First-principles data

bare Cu(111), reaction [C4H9S]* + HfCp(OMe)3 → OMe* + [C4H9S]Hf(C5H5)(OMe)2 (HfCp(OMe)3 = (cyclopentadienyl)trimethoxohafnium) at a full inhibitor layer of butanethiol (bound by BuSH → C4H9S* + ½ H2; 6.1 per nm²), less one molecule per cell,, 1.48 nm² cell / r2SCAN+rVV10 (remark: not checked against measurements) / reaction energy (from the separated reactants to the separated products): 1.77 eV